Calculated properties

| compound | functional | d$_{reactant}$(Bi-C), leaving ligand [Å] | summed Wiberg-Mayer bond order to the departing ligand | relaxed force constant (1/compliance constant) of the scissile bond [N/m] | QTAIM charge of the leaving ligand in the reactant [e] | non-ZPE-corrected dissociation energy to fragments in their unrelaxed geometries [kJ/mol] |
|---|---|---|---|---|---|---|
| gas-phase reaction BiEt → Bi + Et | PBE0-D3(BJ) | 2.271 | 0.96 | 165 | -0.28 | 204 |